CF2CCHC(CF2)OH adsorbed on Al/Cu-terminated θ-CuAl2(101) was studied in rev-vdW-DF2 (remark: this method missed its lab check), where its adsorption energy (negative if bound) equals -2.30 eV and its formation energy (against H2O(g), CH4(g), HF(g) and H2(g)) equals 9.01 eV.

NH3 adsorbed on Ru(0001) precovered with 5.9 C2H5 per nm² (1.02 nm² cell) was studied in optB88-vdW//rev-vdW-DF2 (remark: the same calculation in rev-vdW-DF2 missed its lab check on clean surfaces), where its adsorption energy (negative if bound) equals -0.47 eV and its change in adsorption energy from the clean surface (positive if weaker) equals 0.70 eV.

adsorption structure of CH₄ on bare, non-hydroxylated β-Si₃N₄(10-10) (coverage 0.76 × 10¹⁴ cm⁻², molecular state) was studied in rev-vdW-DF2//r2SCAN+rVV10 (remark: not checked against measurements), where its adsorption energy (negative if bound) equals -0.22 eV.

NiCl2 adsorbed on Al-terminated NiAl(100) was studied in optB88-vdW//rev-vdW-DF2 (remark: the same calculation in rev-vdW-DF2 missed its lab check), where its adsorption energy (negative if bound) equals -5.55 eV and its formation energy (against Ni(s), HCl(g) and H2(g)) equals -4.28 eV.

Within RPBE//rev-vdW-DF2, AlH3(N(CH3)3) adsorbed on Rh(111) precovered with 1.3 hfac per nm² (1.57 nm² cell, hfac: hexafluoroacetylacetonate) (remark: the same calculation in rev-vdW-DF2 missed its lab check on clean surfaces; it may split as it lands) is found to have an adsorption energy (negative if bound) of -3.28 eV.

Within rev-vdW-DF2//r2SCAN+rVV10, ZrCl₄ on the P-dimer-terminated InP(100)-(2×2) surface with one H on each dimer (coverage 0.72 × 10¹⁴ cm⁻², molecular state) (remark: not checked against measurements) is found to have an adsorption energy (negative if bound) of -1.09 eV.

Within optB88-vdW//rev-vdW-DF2, cod adsorbed on Al/Cu-terminated η2-CuAl(001) (axes b < c < a) (cod: 1,5-cyclooctadiene) (remark: the same calculation in rev-vdW-DF2 missed its lab check) is found to have an adsorption energy (negative if bound) of -1.53 eV and a formation energy (against CH4(g) and H2(g)) of 6.59 eV.

Within RPBE//rev-vdW-DF2, SiH2I2 adsorbed on Si-terminated MnP-type RhSi(011) (axes b < a < c) precovered with 15.2 F per nm² (1.58 nm² cell) (remark: the same calculation in rev-vdW-DF2 missed its lab check on clean surfaces; the surface itself rearranges; the layer rearranges into a lower form than its reference; an adsorbed state may be short-lived; the layer has a lower arrangement that the search missed; may include a further rebuilding of the surface; the layer is metastable) is found to have an adsorption energy (negative if bound) of 0.16 eV.

Within r2SCAN+rVV10, Hf(NEtMe)4 adsorbed on GaN(0001), with OH on three in four of the top Ga atoms and H2O on the rest (coverage 0.95 × 10¹⁴ cm⁻², molecular state) (remark: not checked against measurements; the slab has an unscreened polarization field; the surface is metastable, as it has a lower form) is found to have an adsorption energy (negative if bound) of -0.98 eV.

Within optB88-vdW//rev-vdW-DF2, CoCl₂ adsorbed on Si-terminated CoSi₂(111) precovered with 10.8 H per nm² (supercell area of 1.12 nm²) (remark: the same calculation in rev-vdW-DF2 missed its lab check on clean surfaces) is found to have an adsorption energy (negative if bound) of -3.33 eV and a change in adsorption energy from the clean surface (positive if weaker) of 0.04 eV.

HBr adsorbed on bare Ge(111), with adatoms and rest atoms (2×2) (coverage 0.60 per nm², intact) was studied in r2SCAN+rVV10 (remark: this method missed its lab check; at best metastable, as a reacted form is lower in r2SCAN+rVV10), where its adsorption energy (negative if bound) equals -0.36 eV.

Within r2SCAN+rVV10//rev-vdW-DF2, SiH3N(CH3)2 adsorbed on Si-terminated IrSi(011) (axes b < a < c) precovered with 3.8 N(CH3)2 per nm² (1.57 nm² cell) (remark: the same calculation in rev-vdW-DF2 missed its lab check on clean surfaces; the layer rearranges into a higher form than its reference, and a lower one may exist; it may split as it lands) is found to have an adsorption energy (negative if bound) of -0.78 eV.

Within RPBE//rev-vdW-DF2, TiCpCl3 adsorbed on Al-terminated γ-TiAl(110) precovered with 3.7 CH3CH(CH2)CH3 per nm² (supercell area of 1.37 nm²) (remark: the same calculation in rev-vdW-DF2 missed its lab check on clean surfaces; the surface itself rearranges; may include a further rebuilding of the surface) is found to have an adsorption energy (negative if bound) of 0.43 eV.

Within ωB97M-V//r2SCAN+rVV10, CF2 adsorbed on AlN(10-10), with one OH on each top Al and one H on each top N (coverage 1.08 per nm², intact) (remark: not checked against measurements; the surface is metastable, as it has a lower form; at best metastable, as a reacted form is lower in r2SCAN+rVV10) is found to have an adsorption energy (negative if bound) of -0.23 eV.

H₂ adsorbed on silicon-terminated NiSi₂(111) after deposition of 15.6 at./nm² of silicon (supercell area of 1.15 nm²) was studied in rev-vdW-DF2 (remark: this method missed its lab check on clean surfaces), where its adsorption energy (negative if bound) equals -0.04 eV and its change in adsorption energy from the clean surface (positive if weaker) equals 0.01 eV.

Within rev-vdW-DF2//r2SCAN+rVV10, SiH3(NMe2) adsorbed on bare anatase TiO2(001) (coverage 0.78 × 10¹⁴ cm⁻², molecular state) (remark: not checked against measurements; the real surface's reconstruction is left out; the surface is metastable, as it has a lower form) is found to have an adsorption energy (negative if bound) of -1.92 eV.

NH2 adsorbed on chlorinated α-Al2O3(0001), with 5.1 terminal Cl and 5.1 bridging OH per nm² (coverage 0.73 per nm², intact) was studied in RPBE-D3//r2SCAN+rVV10 (remark: not checked against measurements; at best metastable, as a reacted form is lower in r2SCAN+rVV10), where its adsorption energy (negative if bound) equals -1.20 eV.

Within optB88-vdW//rev-vdW-DF2, SiH₃N(CH₃)₂ on Si-terminated tetragonal WSi₂(112) with 6.4 preadsorbed Br atoms per nm² (supercell area of 1.24 nm²) (remark: the same calculation in rev-vdW-DF2 missed its lab check on clean surfaces; the surface itself rearranges; the layer has a lower arrangement that the search missed) is found to have an adsorption energy (negative if bound) of -0.57 eV.

Within rev-vdW-DF2//r2SCAN+rVV10, BCl3 adsorbed on bare NiO(100) (coverage 0.73 per nm², intact) (remark: not checked against measurements; no Hubbard U) is found to have an adsorption energy (negative if bound) of -2.14 eV.

SiH₂Cl₂ on clean diamond(100) with an (2×1) reconstruction of unbuckled dimers (coverage 0.99 × 10¹⁴ cm⁻², molecular state) was studied in rev-vdW-DF2//r2SCAN+rVV10 (remark: the same calculation in r2SCAN+rVV10 missed its lab check; at best metastable, as a reacted form is lower in r2SCAN+rVV10), where its adsorption energy (negative if bound) equals -0.37 eV.

Within optB88-vdW//rev-vdW-DF2, the Si-terminated HfSi(210) slab with SiFI₃ adsorbed (bulk axes b < c < a) (remark: the same calculation in rev-vdW-DF2 missed its lab check; an adsorbate has partly split; some starts fell apart, so it may be short-lived) is found to have an adsorption energy (negative if bound) of -2.89 eV and a formation energy (against HF(g), SiH4(g), HI(g) and H2(g)) of -6.16 eV.

SF6 adsorbed on bare monoclinic HfO2(001) (coverage 0.95 per nm², intact) was studied in rev-vdW-DF2//r2SCAN+rVV10 (remark: not checked against measurements; the surface is metastable, as it has a lower form), where its adsorption energy (negative if bound) equals -0.24 eV.

Ti(OiPr)4 adsorbed on bare Pt(111) (coverage 0.60 per nm², intact) was studied in rev-vdW-DF2 (remark: the same calculation in r2SCAN+rVV10 missed its lab check), where its adsorption energy (negative if bound) equals -1.88 eV.

MoF6 adsorbed on Si-terminated tetragonal MoSi2(112) precovered with 4.8 I per nm² (1.24 nm² cell) was studied in r2SCAN+rVV10//rev-vdW-DF2 (remark: the same calculation in rev-vdW-DF2 missed its lab check on clean surfaces; the surface itself rearranges; the layer rearranges into a higher form than its reference, and a lower one may exist; a ligand has nearly left the adsorbed molecule), where its adsorption energy (negative if bound) equals -1.76 eV and its change in adsorption energy from the clean surface (positive if weaker) equals 1.40 eV.